{"compound": "cubic LaAlO3", "space_group": "Pm-3m", "system": "+1% uniaxial strain along [001]", "method": "PET-OMat-S (machine-learned potential)", "energy difference ΔE with respect to the unstrained lattice [meV atom⁻¹]": 0.845, "σ_uniaxial (tensile > 0) [GPa]": 2.449}
{"compound": "BaAg₂ZrTe₄", "space_group": "Cmm2", "system": "external pressure of 2 GPa", "method": "DFT (PBE)", "frequency of the lowest Γ-point optical mode (negative values denote imaginary frequencies) [cm-1]": 35.96}
{"compound": "ordered Hg₀.₅Cd₀.₅Se₀.₅Te₀.₅", "space_group": "Pmm2", "system": "using the HgZnSeTe cell parameters", "method": "PBE+D3(BJ)", "remark": "without LO-TO splitting", "highest optical phonon frequency at Γ [cm-1]": 219}
{"compound": "Sc2Ge2Te5", "space_group": "P-3m1", "system": "+4.5% shear strain between [1-100] and [0001]", "method": "rev-vdW-DF2", "energy difference ΔE with respect to the unstrained lattice [meV atom⁻¹]": 2.640, "τ [GPa]": 0.511}
{"compound": "Ba2ScNbO6", "space_group": "P4/mmm", "system": "+3% uniaxial strain along [110]", "method": "DFT (PBEsol)", "remark": "doubtful: two programs disagree under PBEsol", "hole effective mass (harmonic mean over directions) [m₀]": 0.783}
{"compound": "PbNbCSn", "space_group": "P3m1", "system": "at 3 GPa", "method": "SCAN", "average DOS within approximately ±0.2 eV of the Fermi level [states/eV per atom]": 0.650, "average band velocity magnitude at E_F [10⁵ m/s]": 3.741}
{"compound": "Ni2HgGe", "space_group": "Fm-3m", "method": "DFT (PBEsol)", "remark": "doubtful: the cell is unstable against strain in DFT", "elastic constant C11 [GPa]": 169.7, "elastic constant C12 [GPa]": 141.7, "elastic constant C44 [GPa]": -32.55}
{"compound": "ordered BaTiSe₁.₅Te₁.₅", "space_group": "P6̄m2", "system": "external pressure of 2 GPa", "method": "DFT (PBEsol)", "average volume per atom [A^3/atom]": 27}
{"compound": "ordered Ge₀.₀₆₂₅Si₀.₉₃₇₅", "space_group": "Amm2", "system": "ε_biax = +1.5% in the (010) plane, all other strains zero", "method": "PBE0@PBE", "theoretical smallest valence-to-conduction band gap at the same k-point [eV]": 1.835}
{"compound": "BiAsSe₂Te", "system": "free-standing 2D crystal, under an in-plane biaxial strain of +1%", "method": "HSE03", "remark": "doubtful", "ionisation energy [eV]": 6.2}
{"compound": "Pb₃SnTi₂O₉", "space_group": "Pmm2", "method": "DFT (PBEsol)", "remark": "doubtful", "hole effective mass (harmonic mean over directions) [m₀]": 0.538}
{"compound": "Ta2WCN2", "space_group": "Pm", "system": "-1.2% biaxial strain in the (010) plane", "method": "DFT (PBE)", "longest N bond length in the first coordination shell [angstrom]": 2.170, "perpendicular strain ε_⊥ along the (010) normal [%]": 0.559}
{"compound": "TaS₂", "system": "free-standing 2D crystal", "method": "DFT-LDA", "frequency of the lowest Γ-point optical mode (negative values denote imaginary frequencies) [cm-1]": 228.8}
{"compound": "MgAl₃B₈", "space_group": "Pmmm", "method": "PET-MAD-S 1.6 (machine-learned potential)", "formation enthalpy [eV/atom]": -0.1}
{"compound": "ordered Si₀.₆₂₅Ge₀.₃₇₅", "space_group": "P4̄3m", "method": "GFN1-xTB (tight binding)", "frequency of the lowest Γ-point optical mode (negative values denote imaginary frequencies) [cm-1]": 80.19}
{"compound": "Pt₂ZnAg", "space_group": "P4/mmm", "system": "(001) biaxial strain, ε = -2%", "method": "DFT (PBE)", "average volume per atom [A^3/atom]": 15}